Computed values

| Formula | Space group | lab value | Method | Magnetization M [μB per atom] |
|---|---|---|---|---|
| GdRu2 | P63/mmc | saturation moment per atom 2.12 μB (C14) | r2SCAN0 | 1.86 |